- β-Ga2O3 [C2/m], Al on Ga's site next to a vacancy of Ga, charge -1, spin 1, on the Ga site with 4 O at a mean 1.84 Å and the Ga site with 4 O at a mean 1.84 Å, about C2h symmetry, nucleus: Ga with 6 O at 1.92 to 2.11 Å, 3.46 Å from the atom with the most spin, mean of 2 alike: PBEsol on HSE06 geometries (remark: the isotropic part lacks core polarization) isotropic hf interaction constant a of ⁶⁹Ga -2.83 MHz, ⁶⁹Ga anisotropic hyperfine parameter b (A∥ = a + 2b) 0.17 MHz
- low-density amorphous structure of InGaZnO4 at 5.24 grams per cubic centimetre, O atom (bonded to 1 In and 2 Ga; 3.06 Å from the defect) at an O vacancy holding one H (charge +1; as H on metal; the missing O was bonded to 2 Ga and 1 Zn; nearest metals Ga at 1.8 Å, Ga at 2.1 Å, Zn at 2.7 Å, In at 3.6 Å and In at 3.9 Å): LAK on r2SCAN geometries (remark: such values missed their lab check; a learned potential made the glass) C_Q(¹⁷O) -4.08 MHz
- amorphous Si3N4 with 4.3 NH2 and 4.3 NH per nm², carrying the product of Mo(C6H6)2 → Mo(C6H6)* + C6H6, reaction Mo(C6H6)* + H2 → MoH(C6H6)* + H* (with that H on an atom that held the fragment, with further changes of bonds), 1.16 nm² cell: r2SCAN+rVV10 (remark: one patch of a glass that a learned potential made; the precursor's own reaction is doubtful; the slab has a lower form) H–N separation at the saddle point for the bond that forms 1.23 Å, Mo–H separation at the saddle point for the bond that forms 1.76 Å, transition-state distance of the cleaved H-H bond 1.24 Å, lower bound on the imaginary frequency along the reaction coordinate at the transition state 965 cm-1, ΔZPE‡ relative to the separated reactants 0.05 eV
- hexagonal NaTl (sodium thallide) [P63/mmc, no. 194], r2SCAN lattice parameters and atomic positions: HSE06 + Boltzmann transport with a constant mean free path (remark: not checked against measurements) relative resistivity change in a transverse magnetic field (orbital effect, averaged over three axes, B times mean free path of 100 T nm) 3.5 %, relative resistivity change in a transverse magnetic field (orbital effect, averaged over three axes, B times mean free path of 1000 T nm) 98 %, orbital magnetoresistance with field parallel to current (average of three axes, B times mean free path = 100 T nm) 0.72 %, orbital magnetoresistance with field parallel to current (average of three axes, B times mean free path = 1000 T nm) 7.8 %
- gaseous InPhCl2⁺, doublet, cation of: dichloro(phenyl)indium: ωB97X-D3(BJ) Hirshfeld charge of the indium atom 0.68 e, Hirshfeld charge on the phenyl ligand 0.71 e, Hirshfeld charge on each Cl atom -0.19 e, Hirshfeld spin population ρ_spin(In) 0.00, Hirshfeld spin population on the phenyl ligand 1, Hirshfeld spin population ρ_spin of each Cl 0.00
- amorphous oxide with a metal composition of In:Ga:Zn = 2:1:1, Zn atom (bonded to 5 O; 3.73 Å from the defect) at an O vacancy holding one H (charge +1; as H on metal; the missing O was bonded to 2 Ga and 1 Zn; nearest metals Ga at 1.9 Å, Zn at 1.9 Å, Ga at 2.4 Å, Ga at 2.4 Å and Ga at 3.4 Å): r²SCAN (remark: such values missed their lab check; a learned potential made the glass) ⁶⁷Zn quadrupolar coupling constant C_Q -20.1 MHz, EFG asymmetry parameter η 0.64
- wurtzite gallium(III) nitride, Mo on the Ga site (Mo_Ga), q = +3, defect density 1×10²⁰ cm⁻³, RTA at 300 K, without phonon-carrier scattering: r2SCAN + T-matrix and Boltzmann transport (remark: this method missed its lab check on dopants that give free carriers; the defect's scattering is probably a little low) phonon frequency at 50% thermal conductivity accumulation 2.0 THz, MFP at the 50% point of the phonon thermal conductivity accumulation function 980 nm
- CsCl-type RuAl(110)–O–CsCl-type RuAl(110) junction with 14.3 O atoms per nm², sequence from the lowest layer up, close-packed atomic rows parallel to each other: r2SCAN + Landauer transport (remark: this method missed its lab check on sharp joins of pure metals; an idealized interface; it has moments that may be an artifact; a lower structure may exist) spin-up areal resistance 13.2 fΩ m², spin-down areal resistance 16.3 fΩ m²
- isolated neutral Cd–Au diatomic system, lowest electronic state found, classical scattering, repulsive part of the potential, vs. center-of-mass energy: scalar-relativistic Hartree-Fock (remark: not checked against measurements) transport cross-section σtr at E = 100 eV 5.82 Å², transport cross-section σtr at E = 300 eV 3.76 Å², transport cross-section σtr at E = 1000 eV 2.15 Å², transport cross-section σtr at E = 3000 eV 1.21 Å²
- single Al adatom at a close-packed step of Mo(110): transition-state theory on PBEsol with r2SCAN+rVV10's prefactor (remark: the same calculation in r2SCAN+rVV10 missed its lab check on barriers; the prefactor is assumed, and may be tenfold off) step-edge exchange rate per path for adatom descent at 25 °C 6.1e-06 s⁻¹, step-edge exchange rate per path for adatom descent at 100 °C 0.024 s⁻¹, step-edge exchange rate per path for adatom descent at 250 °C 290 s⁻¹, step-edge exchange rate per path for adatom descent at 400 °C 54000 s⁻¹
- reaction Ir(EtCp)(cod)(g) + Al(C2H5)3(g) → IrAl(s) + cyclo[C(CCH2)CHCHCHCH](g) + 7 C2H4(g) + H2(g), cod: 1,5-cyclooctadiene: RPBE//rev-vdW-DF2 (remark: this method missed its lab check, putting depositions too far uphill) reaction energy from total electronic energies 3.34 eV, ΔrG at 200 °C, pi = 1 bar for every gas -2.69 eV, ΔrG at 300 °C, pi = 1 bar for every gas -3.80 eV, ΔrG at 400 °C, pi = 1 bar for every gas -4.90 eV
- uncovered Ru(0001) surface, reaction SiH4 → SiH3* + H* (dissociative adsorption), lateral cell area of 1.01 nm²: r2SCAN+rVV10 (remark: other bonds change too) zero-point energy correction to the reaction energy from the separated reactants to the product -0.10 eV